Simulation summary

formula & symmetry & system & functional & remark & result \\
\hline
polar Pca2₁ phase of HfO₂ with 6.25 cat.% Cd and compensating vacancies on 3.12% of O sites & - & σ = 0, Hf₃₀Cd₂O₆₂ SQS (one configuration), lowest path found for P reversal of 32 f.u., no constraint on the path & r²SCAN & not checked against measurements & switching barrier 33.7 meV per formula unit \\
clean Ru(0001) surface & - & reaction Ti(NMe2)4 → C8H23N4Ti* + H* (by C-H scission; Ti(NMe2)4 = tetrakis(dimethylamido)titanium), 1.01 nm² periodic slab model & RPBE//r²SCAN+rVV10 & r2SCAN+rVV10 missed its lab check on barriers; crowded by its periodic images & activation barrier (from the adsorbed state) 0.45 eV; transition-state energy (relative to the separated reactants) 1.00 eV \\
α-aluminum oxide & - & As atom occupying an O lattice site & HSE06 & an unsure finite-size correction; the host's gap may be too narrow; not checked against measurements & transition level above valence band (+5/+3) 2.62 eV; transition level below conduction band (+5/+3) 5.49 eV \\
clean W(110) surface & - & tetraisopropoxohafnium adsorbed on a full inhibitor layer of bis(dimethylamino)dimethylsilane (bound by SiMe2(NMe2)2 → SiC4H12N* + C2H6N*; 1.3 per nm²), 1.48 nm² periodic slab model & rev-vdW-DF2//r²SCAN+rVV10 & not checked against measurements & molecular adsorption energy (negative if bound) -0.82 eV \\
Pca2_1 Hf₀.₅Zr₀.₅O₂ (101) slab in vacuum (5 cation layers) & - & spontaneous polarization along c, Hf/Zr/Hf/Zr plane sequence, bare slab & r²SCAN+rVV10 & not checked against measurements; includes the effect of the field from its faces' net charge; it may have no barrier to the lower form; only metastable & excess stress per face along the cell's 5.04 Å edge (positive if tensile) -2.66 N/m; excess stress per face perpendicular to the cell's 5.04 Å edge (positive if tensile) 2.40 N/m; magnitude of the shear excess stress per face along the cell's 5.04 Å edge 0.09 N/m \\
CoSi₂(111) (bare, Si-Co-Si termination) & - & surface Co atom (bonded to 7 Si, and to As of the adsorbate; 0.4 Å below the adsorbate-free surface's top heavy atom) beside intact adsorbed AsH3, at a coverage of 0.91/nm² & r²SCAN on r²SCAN+rVV10 geometries & - & Bader charge of Co (ground state) -0.81 e; Bader charge of Co (with the core hole, counting its charge) -0.57 e \\
CsCl-type nickel monoaluminide & - & Zn atom occupying an Al lattice site & r²SCAN & not checked against measurements & isotropic principal value of the elastic dipole (positive if it expands the crystal) -0.4 eV \\
osmium & P6₃/mmc & isolated [101̄0] wire in vacuum, 0.87 nm in diameter,, 20-atom repeat unit & PBEsol on rescaled r²SCAN geometries & functionals differ widely on its moments & largest atomic magnetic moment 0.00 μB \\
a-Si₃N₄ with 4.3 NH₂/nm² and 4.3 NH/nm² & - & reaction [C5H7O2]* + MoO2Br2 → Br* + [C5H7O2]MoO2Br at a full inhibitor layer of acetylacetone (enol) (bound by Hacac + NH2* → C5H7O2* + NH3; 3.4 per nm²), 1.16 nm² supercell, gas pressure 10 Pa & transition-state theory on rev-vdW-DF2//r²SCAN+rVV10 & not checked against measurements; a higher saddle may lie on the way; its edge-sharing tetrahedra may be unusually reactive; one patch of a glass that a learned potential made; the slab has a lower form; with estimated vibrations & log10 of the rate constant of the reaction from the adsorbed state in s⁻¹ (400 °C) -12.4 \\
AlN(0001), with three F for every four top Al atoms & - & reaction Al* + F* + Sn(acac)2(g) → Al(acac)* + SnF(acac)(g) at a top Al atom (originally bonded to 3 N and 3 F), in-plane supercell area: 1.33 nm2 & r²SCAN+rVV10 & not checked against measurements; the polar slab has an unscreened field & reaction energy of the ligand's uptake -2.43 eV \\
InGaZnO4 & P2/m & Sn on Ga's site next to a vacancy of Ga, Ga and Zn ordered in rows, charge -1, spin 1/2, about C1 symmetry, nucleus: Ga with 5 O at 1.85 to 2.21 Å, 1.88 Å from the atom with the most spin & DD-PBE0 on HSE06 geometries & this charge is never the stable one; the isotropic part lacks core polarization & isotropic ⁶⁹Ga hyperfine coupling a -90.8 MHz; axial ⁶⁹Ga hyperfine coupling b (A∥ = a + 2b) -0.79 MHz \\
homogeneous gas reaction Al(CH₃)₂Cl + CH₃ → Al(CH₃)₂ + CH₃Cl (abstraction route) & - & - & PBE0-D3(BJ)//ωB97X-D3(BJ) & the same calculation in ωB97M-V missed its lab check on activation energies; the saddle lies below the separated products & activation enthalpy at 298 K (from separated reactants, doublet path) 127.6 kJ/mol \\
fully oxygen-covered TiN(111), with the O adatoms extending the N sublattice and a third of them carrying H & - & surface O atom (bonded to 3 Ti; 0.1 Å below the adsorbate-free surface's top heavy atom) beside reacted atomic H (turned into H2 (with H from the slab, with no bond to the surface)), at a coverage of 1.08/nm² & RPBE ΔSCF on r²SCAN+rVV10 geometries & its lab check passed, but had no case like this; an idealized termination; other products may be lower & core-level O 1s binding energy (from the Fermi level, calibrated to one measured line) 529.98 eV \\
amorphous In-Ga-Zn-O (In:Ga:Zn = 1:2:1) & - & O atom (bonded to 1 In, 1 Ga and 2 Zn; 3.14 Å from the defect) at interstitial H (charge -1; as a hydroxyl; nearest metals Ga at 2.5 Å, Ga at 2.6 Å, Ga at 2.6 Å, Ga at 2.6 Å and In at 2.6 Å) & r²SCAN & not checked against measurements; a learned potential made the glass; metals trap two of the electrons, and in HSE06 such forms are almost never as stable as charge +1; without the cell's charged background, about 0.2 eV higher per unit of positive charge; with the core hole its sign may differ & initial-state O 1s binding-energy shift (relative to its element's mean in the defect-free film) 0.09 eV; initial-state O 1s binding-energy shift (relative to the same atom without the defect) -0.04 eV \\
ferroelectric orthorhombic hafnia & - & defect pair of a F atom occupying an O lattice site and an O-site vacancy, lowest-energy configuration for each charge state & HSE06 & the supercell may bias an open shell's anisotropy; not checked against measurements & transition level above the valence band top at a hydrostatic volume change of -1.5% (+1/0) 5.099 eV; transition level above the valence band top at a hydrostatic volume change of +1.5% (+1/0) 5.070 eV; transition level above the valence band top at -2% biaxial strain in the (001) plane (+1/0) 5.056 eV; transition level above the valence band top at +2% biaxial strain in the (001) plane (+1/0) 5.096 eV; transition level above the valence band top at -1% strain under uniaxial stress along [100] (+1/0) 5.055 eV; transition level above the valence band top at +1% strain under uniaxial stress along [100] (+1/0) 5.106 eV \\
titanium monosilicide & Pnma & N in an interstitial position, lowest-energy site, N coordinated by 4 Ti and 2 Si, N from NH₃ with H₂ as by-product & PBEsol on rescaled r²SCAN geometries & not checked against measurements & solution energy (without zero-point energy) 1.44 eV; solution energy (with zero-point energy from r2SCAN) 1.00 eV \\
H₂O* + I* -> HI* + OH* step on the Si-terminated tetragonal WSi₂(112) slab & - & - & harmonic transition-state theory on optB88-vdW//rev-vdW-DF2 & the same calculation in rev-vdW-DF2 missed its lab check on barriers & log10 of the backward rate constant in s⁻¹ (300 °C, per site at unit coverages) 12.6 \\
pair of neutral K and Ta atoms in vacuum & - & classical trajectories on the repulsive branch of the lowest potential curve found, Ta impinging on stationary K, laboratory impact energy & scalar-relativistic r²SCAN & not checked against measurements & nuclear stopping cross section (at 563 eV) 709 eV Å²; nuclear stopping cross section (at 1688 eV) 1300 eV Å²; nuclear stopping cross section (at 5628 eV) 2330 eV Å²; nuclear stopping cross section (at 16884 eV) 3630 eV Å² \\
gaseous SO(OH) & - & name: hydroxooxosulfur & r²SCAN-D4//ωB97X-D3(BJ) & not checked against measurements & vertical ionization energy 9.16 eV; adiabatic ionization energy 8.90 eV; vertical electron affinity 0.34 eV; adiabatic electron affinity 0.86 eV; anion vertical detachment energy 1.06 eV \\
fluorinated wurtzite ZnO(10-10), with 11.9 F per nm² & - & ligand transfer F* + Zn(C2H5)2 → C2H5* + ZnF(C2H5), which hands C2H5 to a top Zn atom (originally bonded to 4 F and 1 O), 1.34 nm² cell & HSE06-D3(BJ)//r²SCAN+rVV10 & not checked against measurements; its electronic state is in doubt; the surface is metastable, as it has a lower form & adsorption energy before reaction (negative if bound) -0.61 eV \\
the gas-phase dissociative electron attachment e⁻ + SiMe2(iBu) → SiMe(iBu) + CH3⁻ & - & - & CCSD(T)//ωB97X-D3(BJ) & not checked against measurements & thermochemical threshold energy at 0 K 2.58 eV \\
amorphous SiO2 with 4.1 OH per nm² & - & tetrakis(dimethylamido)hafnium adsorbed on a full inhibitor layer of 1,2,4-triazole (bound by triazole + OH* → C2H2N3* + H2O; 3.4 per nm²), 1.45 nm² cell, gas at 10 Pa & transition-state theory on optB88-vdW//r²SCAN+rVV10 & not checked against measurements; one patch of a glass that a learned potential made; the slab has a lower form; with estimated vibrations & log10 of the equilibrium fractional coverage by the intact molecule, ignoring reactions (250 °C) -6.2 \\
interstitial N in a stack of amorphous HfO2 between W(110) electrodes with 6.2 more O per nm² & - & 1.3 Å from the electrode's outer plane at interface 1, 8.8×10¹³ per cm² & PBEsol & one site in one model; includes a wider rearrangement of the stack; only its sign was checked against measurements & shift of the electron barrier (positive if the effective work function rises) 0.10 eV \\
electron-induced heterolysis SiF₂(OH)₂ → SiF₂(OH)⁺ + OH⁻ in the gas phase & - & - & ωB97M-V//ωB97X-D3(BJ) & not checked against measurements & thermochemical threshold energy at 0 K 12.35 eV \\
monoclinic gallium(III) oxide & - & defect pair of a Cl atom occupying an O lattice site and a Li atom occupying a Ga lattice site, lowest-energy configuration for each charge state & HSE06 & the supercell may bias an open shell's anisotropy; not checked against measurements & slope of the formation energy with tensile biaxial strain in the (001) plane (charge +1, Fermi level at the valence band top) -224 meV/%; slope of the formation energy with tensile strain under uniaxial stress along [100] (charge +1, Fermi level at the valence band top) -85 meV/% \\
HfO₂/SiO₂/Si(001) & - & O atom (bonded to 2 Si at 1.61 to 1.64 Å with an angle of 140°; 3.5 Å from the defect's centre; 0.8 Å into the amorphous SiO2 from the Si/SiO2 interface at the channel's lower face) at a Si dangling bond (backed by three Si) (charge 0; spin moment 1 μB; 0.7 Å into the Si from the Si/SiO2 interface at the channel's lower face) in a stack & r²SCAN ΔSCF on HSE06 geometries & atoms' shifts narrowly missed their lab check; one small model of the interface; the mean of any spin-split line & core-level O 1s binding-energy shift (relative to the mean line inside the amorphous SiO2 on the channel's upper face without the defect) -0.80 eV \\
amorphous In-Ga-Zn-O (In:Ga:Zn = 1:1:2) & - & O atom (neighbours Zn at 1.83 Å (which has 4 O), Zn at 1.91 Å (4 O), Zn at 1.92 Å (4 O)), melt-quench model no. 1, without defects & r²SCAN & not checked against measurements; a learned potential made the glass & initial-state O 1s binding-energy shift (relative to its element's mean in the defect-free film) -0.69 eV \\
gas-phase silylation reaction GaF₃ + SiH₄ → Ga(SiH₃)F₂ + HF & - & - & ωB97X-D3(BJ) & - & activation entropy at 298 K and 1 bar (from separated reactants, singlet path) -122.7 J/(mol K); zero-point contribution to the activation enthalpy (from separated reactants, singlet path) -2.6 kJ/mol \\
the reaction CH3CH* → CH3* + CH* on Ni/Si-terminated NiSi(111) & - & - & RPBE//rev-vdW-DF2 & - & activation barrier from the adsorbed reactant 2.05 eV \\
the sublimation Al2(StBu)6(s) → Al2(StBu)6(g) & - & molecular crystal, space group P-1, 1 formula unit per primitive cell, an ordered model of a disordered crystal & PBE0-D4//rev-vdW-DF2 & the same calculation in rev-vdW-DF2 missed its lab check on differences between like compounds & static sublimation energy (no vibrations) 147.0 kJ/mol; sublimation enthalpy at 298 K (estimated as the static energy minus 2RT) 142.0 kJ/mol; D4 dispersion part of the static sublimation energy 172.2 kJ/mol \\
TS1 for Ge–Si bond cleavage in Ge(SiH₃)(OH)₂-SiH₃ (SiGe cluster model) by aqueous H₂F₃⁻ & - & 3 further explicit waters, etchant at 1 mol/L, direct path with no adduct; at this point: Ge-F forms, Ge-Si breaks and H transfer & ωB97M-V/SMD//B3LYP-D4 & - & Ge-Si Wiberg bond order (bond to the leaving group) 0.08; intrinsic atomic orbital charge on the central Ge 1.33 e; intrinsic atomic orbital charge on the leaving Si -0.28 e; Ge-F Wiberg bond order (forming bond) 0.56 \\
a-HfO₂ on monolayer WS₂ & - & O atom (bonded to 2 Hf at 1.92 to 1.97 Å with an angle of 136°; 6.6 Å into the amorphous HfO2 from the interface) in a stack & HSE06 on HSE06+D3(BJ) geometries & one small model of the interface & intrinsic-atomic-orbital (IAO) charge of O (ground state) -0.72 e \\